Σ5 (001) twist grain boundary in CsCl-type RhAl | r2SCAN + Landauer transport (remark: this method missed its lab check on pure metals' clean boundaries) | area-normalized resistance 3.51 fΩ m² | mean probability of electron backscattering at the interface 62.2 % | Landauer conductance per unit cross-sectional area 0.1775 ×10¹⁵ S/m²
the (411) twin boundary in C11b WSi2 | PBEsol + SOC + Landauer transport (remark: the same calculation in r2SCAN missed its lab check on pure metals' clean boundaries; sensitive to the cell, as the crystal has few channels; may not be converged) | area-normalized resistance 24.9 fΩ m² | mean probability of electron backscattering at the interface 77.0 % | Landauer conductance per unit cross-sectional area 0.03096 ×10¹⁵ S/m²
the bcc Mo(001) / Si-terminated fluorite CoSi2(001) junction, listed from the bottom up, matched at 13:9 surface cells, strained by up to 0.4%, each crystal's close-packed rows turned from the last one's by 34° | LAK + Landauer transport (remark: the same calculation in r2SCAN missed its lab check on sharp joins of pure metals; an idealized interface) | area-normalized resistance 3.65 fΩ m² | average probability that an electron coming from the lower Mo is reflected 82.4 % | mean reflection probability, electrons incident from upper CoSi2 72.5 % | Landauer conductance per unit cross-sectional area 0.2121 ×10¹⁵ S/m²
CsCl-type NiAl(110) / 4 atomic planes of Mo2N (fcc metal with ordered N in half of its octahedral holes)(001) / CsCl-type NiAl(110) junction, written from the bottom layer up, lattice-matched with 3:2:3 surface cells, strains up to 3.2%, close-packed rows misoriented by 11° at the lower interface and 11° at the upper | LAK + Landauer transport (remark: the same calculation in r2SCAN missed its lab check on sharp joins of pure metals; an idealized interface) | area-normalized resistance 3.49 fΩ m² | mean probability of electron backscattering at the interface 78.1 % | Landauer conductance per unit cross-sectional area 0.2239 ×10¹⁵ S/m²
Rh(111)/Ta(110)/Rh(111) heterostructure (fcc/bcc/fcc, 4 atomic planes of Ta), bottom-to-top order, 11:9:11 commensurate interface supercell (surface cells per layer), max. strain 0.4%, layer-to-layer twist of close-packed rows 5°, then 5°, top and bottom electrodes aligned | r2SCAN + Landauer transport (remark: this method missed its lab check on sharp joins of pure metals; an idealized interface; it has moments that may be an artifact) | area-normalized resistance 1.49 fΩ m² | mean probability of electron backscattering at the interface 76.7 % | Landauer conductance per unit cross-sectional area 0.5133 ×10¹⁵ S/m²
the hcp Ru(0001) / Y-terminated CrB-type YSi(010) junction, listed from the bottom up, matched at 16:6 surface cells, strained by up to 1.4%, each crystal's close-packed rows turned from the last one's by 23° | r2SCAN + Landauer transport (remark: this method missed its lab check on sharp joins of pure metals; an idealized interface) | area-normalized resistance 4.08 fΩ m² | average probability that an electron coming from the lower Ru is reflected 90.4 % | mean reflection probability, electrons incident from upper YSi 42.6 % | Landauer conductance per unit cross-sectional area 0.1629 ×10¹⁵ S/m²
the Σ39 (752)[-111] symmetric tilt grain boundary in fcc Ir | r2SCAN + Landauer transport (remark: this method missed its lab check; may not be converged) | area-normalized resistance 0.632 fΩ m² | mean probability of electron backscattering at the interface 56.0 % | Landauer conductance per unit cross-sectional area 0.8850 ×10¹⁵ S/m²
the bcc Mo(110) / about 5 Å of melt-quenched TaN / bcc Mo(110) junction, the lowest in energy of 3 small samples, listed from the bottom up, close-packed rows parallel | PBEsol + Landauer transport (remark: the same calculation in r2SCAN missed its lab check on sharp joins of pure metals; a learned potential made the glass; the film has reacted with the leads) | area-normalized resistance 2.29 fΩ m² | mean probability of electron backscattering at the interface 73.3 % | Landauer conductance per unit cross-sectional area 0.3199 ×10¹⁵ S/m²
the Σ3 (110) twist grain boundary in rock-salt ZrN | PBEsol + Landauer transport (remark: the same calculation in r2SCAN missed its lab check on pure metals' clean boundaries) | area-normalized resistance 2.80 fΩ m² | mean probability of electron backscattering at the interface 76.1 % | Landauer conductance per unit cross-sectional area 0.2716 ×10¹⁵ S/m²
fcc Al bicrystal boundary of Σ3 asymmetric tilt type, (771)∥(113), tilt axis [1-10] | r2SCAN + Landauer transport (remark: this method missed its lab check) | area-normalized resistance 0.239 fΩ m² | mean electron reflectance with the (771) grain as the incident side 23.1 % | mean electron reflectance with the (113) grain as the incident side 27.1 % | Landauer conductance per unit cross-sectional area 1.050 ×10¹⁵ S/m²
symmetric tilt boundary on the (11-24) plane of hcp rhenium, rotation axis [1-100] | LAK + Landauer transport (remark: the same calculation in r2SCAN missed its lab check) | area-normalized resistance 1.19 fΩ m² | mean probability of electron backscattering at the interface 60.2 % | Landauer conductance per unit cross-sectional area 0.5063 ×10¹⁵ S/m²
fcc Rh/CsCl-type IrAl interface with (111)/(110) orientation, ordered bottom → top, 10:5 lateral supercell, strained ≤2.7%, close-packed directions in parallel | LAK + Landauer transport (remark: the same calculation in r2SCAN missed its lab check on sharp joins of pure metals; an idealized interface) | area-normalized resistance 5.61 fΩ m² | average probability that an electron coming from the lower Rh is reflected 94.1 % | mean reflection probability, electrons incident from upper IrAl 53.9 % | Landauer conductance per unit cross-sectional area 0.1319 ×10¹⁵ S/m²
CsCl-type RuAl(110) / 6 atomic planes of rock-salt TiN(001) / CsCl-type RuAl(110) junction, written from the bottom layer up, lattice-matched with 7:10:7 surface cells, strains up to 0.9%, close-packed rows misoriented by 9° at the lower interface and 9° at the upper | LAK + Landauer transport (remark: the same calculation in r2SCAN missed its lab check on sharp joins of pure metals; an idealized interface) | area-normalized resistance 4.73 fΩ m² | mean probability of electron backscattering at the interface 86.5 % | Landauer conductance per unit cross-sectional area 0.1827 ×10¹⁵ S/m²
the Σ3 (11 11 -4)/(1 1 16)[1-10] asymmetric tilt grain boundary in bcc W | PBEsol + SOC + Landauer transport (remark: the same calculation in r2SCAN missed its lab check) | area-normalized resistance 1.76 fΩ m² | mean electron reflectance with the (11 11 -4) grain as the incident side 57.1 % | mean electron reflectance with the (1 1 16) grain as the incident side 59.4 % | Landauer conductance per unit cross-sectional area 0.3312 ×10¹⁵ S/m²
(110)-oriented bcc Mo/CsCl-type ScAl heterojunction, written bottom/top, 9:4 surface unit cells matched, mismatch strain up to 0.4%, each crystal twisted by 19° from the previous one (close-packed rows) | r2SCAN + Landauer transport (remark: this method missed its lab check on sharp joins of pure metals; an idealized interface) | area-normalized resistance 3.25 fΩ m² | average probability that an electron coming from the lower Mo is reflected 82.8 % | mean reflection probability, electrons incident from upper ScAl 47.6 % | Landauer conductance per unit cross-sectional area 0.2005 ×10¹⁵ S/m²
fcc Rh(111) / Mo-terminated A15 Mo3Al(001) junction, written bottom/top, 15:4 surface unit cells matched, mismatch strain up to 2.1%, each crystal twisted by 14° from the previous one (close-packed rows) | r2SCAN + Landauer transport (remark: this method missed its lab check on sharp joins of pure metals; an idealized interface; it has moments that may be an artifact) | area-normalized resistance 1.79 fΩ m² | average probability that an electron coming from the lower Rh is reflected 84.5 % | mean reflection probability, electrons incident from upper Mo3Al 37.2 % | Landauer conductance per unit cross-sectional area 0.3397 ×10¹⁵ S/m²
the hcp Ru(0001) / about 10 Å of melt-quenched W5Si3 / hcp Ru(0001) junction, the lowest in energy of 3 small samples, listed from the bottom up, close-packed rows parallel | r2SCAN + Landauer transport (remark: this method missed its lab check on sharp joins of pure metals; a learned potential made the glass) | area-normalized resistance 2.54 fΩ m² | mean probability of electron backscattering at the interface 81.1 % | Landauer conductance per unit cross-sectional area 0.3197 ×10¹⁵ S/m²
MoSi2(110)/S/MoSi2(110) contact (C11b leads, 7.1 S atoms/nm²), bottom-to-top order, close-packed directions parallel | PBEsol + Landauer transport (remark: the same calculation in r2SCAN missed its lab check on sharp joins of pure metals; an idealized interface; sensitive to the cell, as the crystal has few channels) | area-normalized resistance 9.13 fΩ m² | mean probability of electron backscattering at the interface 52.6 % | Landauer conductance per unit cross-sectional area 0.05754 ×10¹⁵ S/m²
Σ55 (9-52)[11-2] symmetric tilt grain boundary in fcc Cu | PBEsol + Landauer transport (remark: the same calculation in r2SCAN missed its lab check) | area-normalized resistance 0.109 fΩ m² | mean probability of electron backscattering at the interface 11.2 % | Landauer conductance per unit cross-sectional area 1.023 ×10¹⁵ S/m²
the Σ3 (552)/(112)[1-10] asymmetric tilt grain boundary in fcc Rh | r2SCAN + Landauer transport (remark: this method missed its lab check) | area-normalized resistance 0.176 fΩ m² | mean electron reflectance with the (552) grain as the incident side 28.2 % | mean electron reflectance with the (112) grain as the incident side 29.3 % | Landauer conductance per unit cross-sectional area 1.634 ×10¹⁵ S/m²
hcp Ru(0001) / Mo-terminated W5Si3-type Mo5Si3(110) junction, written bottom/top, 16:3 surface unit cells matched, mismatch strain up to 1.3%, each crystal twisted by 9° from the previous one (close-packed rows) | LAK + Landauer transport (remark: the same calculation in r2SCAN missed its lab check on sharp joins of pure metals; an idealized interface; a lower structure may exist) | area-normalized resistance 2.07 fΩ m² | average probability that an electron coming from the lower Ru is reflected 83.0 % | mean reflection probability, electrons incident from upper Mo5Si3 36.7 % | Landauer conductance per unit cross-sectional area 0.2889 ×10¹⁵ S/m²
bcc Mo(110) / B32 LiAl(110) junction, ordered bottom → top, 4:1 lateral supercell, strained ≤0.3%, close-packed directions in parallel | PBEsol + Landauer transport (remark: the same calculation in r2SCAN missed its lab check on sharp joins of pure metals; an idealized interface) | area-normalized resistance 10.1 fΩ m² | average probability that an electron coming from the lower Mo is reflected 93.2 % | mean reflection probability, electrons incident from upper LiAl 68.4 % | Landauer conductance per unit cross-sectional area 0.08037 ×10¹⁵ S/m²
the hcp Ru(0001) / 7 C atoms per nm² / hcp Ru(0001) junction, listed from the bottom up, close-packed rows parallel | LAK + Landauer transport (remark: the same calculation in r2SCAN missed its lab check on sharp joins of pure metals; an idealized interface) | area-normalized resistance 0.526 fΩ m² | mean probability of electron backscattering at the interface 47.3 % | Landauer conductance per unit cross-sectional area 0.8994 ×10¹⁵ S/m²
Σ11 (110) twist grain boundary in bcc Mo | LAK + Landauer transport (remark: the same calculation in r2SCAN missed its lab check) | area-normalized resistance 1.09 fΩ m² | mean probability of electron backscattering at the interface 54.8 % | Landauer conductance per unit cross-sectional area 0.5029 ×10¹⁵ S/m²